{"compound": "cubic FeIr3", "space_group": "Pm-3m", "method": "PBE", "remark": "not the ground state", "magnetization M [μ_B/atom]": 0.79}